{"compound": "Cl2 F2 K1 Ti1", "space_group": "P4/mmm", "method": "DFT-r2SCAN", "remark": "without LO-TO splitting", "highest zone-center phonon frequency [cm-1]": 510}
{"compound": "MoPt2-type WPt2", "system": "uniaxial strain ∥ [100]: -0.75%", "method": "PET-OMAD-S (machine-learned potential)", "remark": "without LO-TO splitting", "highest zone-center phonon frequency [cm-1]": 188}
{"compound": "Bi1 Pb2 Sb1 Se5", "space_group": "Cm", "method": "PET-MAD-S 1.6 (machine-learned potential)", "remark": "without LO-TO splitting", "highest zone-center phonon frequency [cm-1]": 184}
{"compound": "indium aluminum phosphide (InAl2P3)", "space_group": "I-4m2", "method": "DFT-PBEsol", "remark": "without LO-TO splitting", "highest zone-center phonon frequency [cm-1]": 429}
{"compound": "lithium barium titanium oxide (Li2BaTiO4)", "space_group": "I-42m", "method": "DFT-HSE06", "remark": "without LO-TO splitting", "highest zone-center phonon frequency [cm-1]": 744}
{"compound": "MgCd2SeSTe", "space_group": "Cm", "system": "+2% biaxial strain in the (001) plane", "method": "DFT-r2SCAN", "remark": "without LO-TO splitting", "highest zone-center phonon frequency [cm-1]": 320}
{"compound": "Si2 Te1", "space_group": "Cmcm", "method": "r²SCAN+rVV10", "remark": "without LO-TO splitting", "highest zone-center phonon frequency [cm-1]": 496}
{"compound": "SrBO3", "space_group": "P1", "system": "on the lattice of BaBO3", "method": "DFT-r2SCAN", "remark": "without LO-TO splitting", "highest zone-center phonon frequency [cm-1]": 1407}
{"compound": "intermetallic ScPdNi4", "space_group": "F-43m", "system": "uniaxial [110] strain of +3%, laterally clamped", "method": "DFT-PBEsol", "remark": "without LO-TO splitting", "highest zone-center phonon frequency [cm-1]": 358}
{"compound": "Ti3Ir2NiAl3", "space_group": "P-62m", "method": "DFT-HSE06", "remark": "without LO-TO splitting", "highest zone-center phonon frequency [cm-1]": 384}
{"compound": "hafnium scandium nitride (Hf2ScN)", "space_group": "P63/mmc", "system": "uniaxial strain ∥ [11-20]: -1.2%", "method": "DFT-PBEsol", "remark": "without LO-TO splitting", "highest zone-center phonon frequency [cm-1]": 509}
{"compound": "intermetallic Sc4HfRu", "space_group": "P4/mmm", "method": "DFT-HSE06", "remark": "without LO-TO splitting", "highest zone-center phonon frequency [cm-1]": 312}